Simulation summary

OH-terminated a-SiO2, 4.1 OH/nm², etch step (*O)3SiF + HCl(g) → (*O)2SiClF + *OH (HCl breaking the Si-O back bond), initial bond lengths at one Si site: Si–F 1.58 Å, Si–O 1.60, 1.61, 1.63 Å, cell area 1.45 nm² by RPBE//r2SCAN+rVV10 (remark: not checked against measurements; one patch of a glass that a learned potential made; one site of one small amorphous model; the reference surface relaxed to a lower form; the surface is metastable, as it has a lower form) → binding energy of the reactant on the surface before reaction (negative if bound) 0.00 eV, ΔE_rxn (separated reactants → product) -0.63 eV
H-terminated Si(001)-(2×1) with rebonded SB steps, reaction SiCl2(g) + H* → SiHCl2* (insertion in a surface bond) at a surface Si atom that is rebonded to a step, 4.73 nm² surface cell by r2SCAN+rVV10 (remark: not checked against measurements) → pre-reaction adsorption energy, negative when bound -0.71 eV, reaction energy ΔE, separated reactants → product -2.08 eV